Simulation summary

Task: estimate the r²SCAN+rVV10 result for an α-In2Se3-type monolayer of In2S3 (at +4% biaxial strain, uniform polarization reversal at fixed lattice, starting with the fourfold metal below and sixfold above, s is the path length over all atoms) (remark: not checked against measurements).
Answer: electric potential of the vacuum above relative to the vacuum below at s = 2.11 Å -0.39 V and electric potential of the vacuum above relative to the vacuum below at s = 2.4 Å 0.00 V